Computed values

crystal; system; theory; remark; transition level below conduction band (0/-1) [eV]; transition level below conduction band (-1/-2) [eV]; transition level above valence band (0/-1) [eV]; transition level above valence band (-1/-2) [eV]
a-InGaZnO₄ (cooled at 270 K/ps) with interstitial O; at a site where it rests at charge 0 as a peroxide ion, with O bonded to Ga at 1.98 Å, Ga at 2.12 Å, and O bonded to In at 2.09 Å, In at 2.22 Å; DD-PBE0; "a learned potential made the glass; not checked against measurements, and a related check on crystals missed; a single hole may be bound too weakly; one site in one model; a lower form of another sort isn't counted"; 1.13; 2.21; 2.17; 1.08